alpha-quartz SiO2 (space group P3_221), Re_Si, total magnetization (μB): 2 for q = +1, 1 for q = 0 | HSE06 hybrid DFT | transition level above valence band (+1/0): 3.85 eV | transition level below conduction band (+1/0): 3.97 eV
zircon (ZrSiO4), F_O-H_i associate, most stable configuration of each charge state | r2SCAN meta-GGA (remark: the pair may not be bound; not checked against measurements) | transition level above valence band (+2/0): 3.06 eV | pressure coefficient of the transition level's height above the valence band (+2/0): -6 meV/GPa | pressure coefficient of the transition level's depth below the conduction band (+2/0): 34 meV/GPa
Nb on W's site beside an adatom of H in free-standing monolayer 2H-WS2 | r2SCAN+rVV10 + spin-orbit coupling (remark: the same atoms are lower as another defect; such values missed their lab check) | transition level above valence band (0/-1): 1.87 eV | transition level below conduction band (0/-1): -0.16 eV | transition level relative to the vacuum level (0/-1): -3.86 eV
monoclinic HfO2, F_O-Va_O associate, 3-fold Hf-coordinated O site (mean distance 2.08 Å) and 3-fold Hf-coordinated O site (mean distance 2.08 Å), total magnetic moment 1 μB for q = +2 and 0 μB for q = +1, metastable configuration for q = +1 | r2SCAN meta-GGA (remark: the pair isn't bound at some charges; this method missed its lab check) | transition level above valence band (+2/+1): 3.20 eV | transition level below conduction band (+2/+1): 1.39 eV
extra cobalt atom in amorphous hydrogenated silicon carbide (a-SiC:H) with H content of 42%, average of the lowest-energy sites of the cells | r2SCAN+rVV10 on r2SCAN geometries (remark: not checked against measurements; the glass is a bond-switching model; charge or spin leaves the guest in some cells; inside a band) | transition level above valence band (+2/+1): -0.33 eV
ScAl7N8 (space group Cm), C_i, chemically ordered alloy | HSE06 hybrid DFT (remark: a lower state may be missing; the host's gap may be too narrow; this method missed its lab check) | transition level above valence band (+1/0): 2.81 eV | transition level below conduction band (+1/0): 2.57 eV | transition level above valence band (0/-1): 3.49 eV | transition level below conduction band (0/-1): 1.89 eV | transition level above valence band (-1/-2): 4.03 eV | transition level below conduction band (-1/-2): 1.35 eV
wurtzite GaN (space group P63mc), Cr on Ga's site | r2SCAN with HSE06 band edges (remark: less sure for a partly filled d or f shell; a charge may not be stable; the host's gap may be too narrow; this method missed its lab check) | transition level above valence band (+2/+1): 0.30 eV | transition level below conduction band (+2/+1): 2.92 eV
4H-SiC (space group P6_3mc), Cd_C, substitutional site 2b, coordination number 4 with Si ligands, mean bond length at the site 1.88 Å | HSE06 hybrid DFT (remark: a charge may not be stable; the host's gap may be too narrow) | transition level above valence band (-1/-2): 3.02 eV | transition level below conduction band (-1/-2): 0.12 eV
α-Si3N4 (space group P31c), Zr_Si, Wyckoff position 6c, coordinated by 4 N at an average distance of 1.74 Å | DD-RSH-CAM (remark: less sure for a partly filled d or f shell; the carriers may be the host's own; a charge may not be stable) | transition level above valence band (-1/-3): 6.30 eV | transition level below conduction band (-1/-3): 0.95 eV | transition level above valence band (-3/-4): 6.51 eV | transition level below conduction band (-3/-4): 0.75 eV
Se_Sn point defect in suspended monolayer 1T-SnSe2 | HSE06 hybrid DFT (remark: one charge is never the lowest in HSE06 (negative U); an unsure charge correction; a charge is only barely stable; such values missed their lab check) | transition level above valence band (+2/+1): 0.24 eV | transition level below conduction band (+2/+1): 1.28 eV | transition level relative to the vacuum level (+2/+1): -6.34 eV
O interstitial in amorphous InGaZnO4, site whose relaxed geometry at charge 0 is a peroxide anion, cation neighbors In at 2.16 and 2.40 Å for one O, Ga at 1.86 Å and In at 2.24 Å for its partner | r2SCAN meta-GGA (remark: a learned potential made the glass; not checked against measurements, and a related check on crystals missed; one site in one model) | transition level above valence band (0/-2): 0.18 eV
α-Al2O3 (space group R-3c), Va_Al, total magnetization (μB): 1 for q = -2, 0 for q = -3 | HSE06 hybrid DFT | transition level above valence band (-2/-3): 1.88 eV | transition level below conduction band (-2/-3): 6.23 eV
In on Mo's site in free-standing monolayer 2H-MoS2 | HSE06 hybrid DFT (remark: such values missed their lab check) | transition level above valence band (+1/0): 0.16 eV | transition level below conduction band (+1/0): 2.06 eV | transition level relative to the vacuum level (+1/0): -6.22 eV | transition level above valence band (0/-1): 1.37 eV | transition level below conduction band (0/-1): 0.86 eV | transition level relative to the vacuum level (0/-1): -5.01 eV
monoclinic ZrO2, Al_Zr-Va_O associate, most stable configuration of each charge state | DD-r2SCAN (remark: a doubtful electronic state; not checked against measurements) | transition level above valence band (+1/0): 4.58 eV | pressure coefficient of the transition level's height above the valence band (+1/0): 7 meV/GPa | pressure coefficient of the transition level's depth below the conduction band (+1/0): -5 meV/GPa
zinc-blende InAs (space group F-43m), Sn on In's site | DD-RSH-CAM + a hydrogenic model with r2SCAN's band mass (remark: spin-orbit coupling matters here, and is left out; this method missed its lab check) | transition level above valence band (+1/0): 0.53 eV | transition level below conduction band (+1/0): 0.00 eV
wurtzite CdSe (space group P63mc), Ga on Cd's site | HSE06 + a hydrogenic model with r2SCAN's band mass (remark: spin-orbit coupling matters here, and is left out; this method missed its lab check) | transition level above valence band (+1/0): 1.57 eV | transition level below conduction band (+1/0): 0.02 eV